an orthorhombic CaTi2O4(001) contact on tetragonal Si3Ge(210) [diamond structure (310)] was studied in r2SCAN+rVV10 with HSE06 band edges (remark: this method failed a lab check: a barrier's change between two metals on one substrate), where its n-type Schottky barrier height equals 0.71 eV and its p-type Schottky barrier height equals 0.12 eV. Within r2SCAN+rVV10 with HSE06 band edges, a cubic ZnTe(100)/cubic CuI(100) heterostructure, fit 2 (remark: not checked against measurements) is found to have a VBO (ZnTe − CuI) of -0.35 eV and a CBO (ZnTe − CuI) of -0.87 eV. Zr solute in Mo at 500 K was studied in r2SCAN meta-GGA, where its GB segregation free energy equals -0.668 eV, its E_seg,min equals -1.048 eV and its volume change per dissolved impurity atom equals 4.758 Å³. Within r2SCAN+rVV10 with HSE06 band edges, a tetragonal AgTaF6(001)/monoclinic TaON(100) heterostructure is found to have a VBO (AgTaF6 − TaON) of -1.32 eV and a CBO (AgTaF6 − TaON) of 0.80 eV. Within r2SCAN+rVV10 with HSE06 band edges, Ca(111) on LaScO3(001) (orthorhombic perovskite structure) is found to have an n-type Schottky barrier height of 1.30 eV. a chalcopyrite MgGeAs2(001)/cubic CuI(100) heterostructure was studied in r2SCAN+rVV10 (remark: not checked against measurements), where its VBO (MgGeAs2 − CuI) equals -0.98 eV and its CBO (MgGeAs2 − CuI) equals -1.30 eV. Within r2SCAN+rVV10, NiAl(110) deposited on Al-terminated AlB2(10−14) (remark: this method failed its lab check) is found to have a work of separation W_sep of 2.53 J/m², a Wad (capped at 2γ_metal) of 2.53 J/m² and a Young's contact angle of 75 °. Within HSE06 + spin-orbit coupling, Cd0.625Mg0.375Te/Cd0.125Mg0.875Te on CdTe(001) is found to have a CBO (Cd0.125Mg0.875Te − Cd0.625Mg0.375Te) of 0.477 eV, a VBO (Cd0.625Mg0.375Te − Cd0.125Mg0.875Te) of 0.332 eV, a computed Eg(Cd0.625Mg0.375Te) of 1.831 eV and a computed Eg(Cd0.125Mg0.875Te) of 2.640 eV. Within r2SCAN with HSE06 band edges, the NbSi2/Ge(110) contact is found to have an n-type Schottky barrier height of 0.70 eV and a p-type Schottky barrier height of -0.05 eV. Within r2SCAN+rVV10, tetragonal Mo3B2(100) on top of orthorhombic Ba3P4(110) (remark: this method failed a lab check: work of separation) is found to have a work of separation W_sep of 2.58 J/m². Within r2SCAN+rVV10, Pbam Y4C5(010) on P-3m1 CaMg2Bi2(0001) (remark: this method failed a lab check: work of separation) is found to have a work of separation W_sep of 1.52 J/m². the ZrGa/InGaP2(001) contact was studied in r2SCAN meta-GGA, where its interfacial energy per unit area (γ_int) equals -0.54 J/m².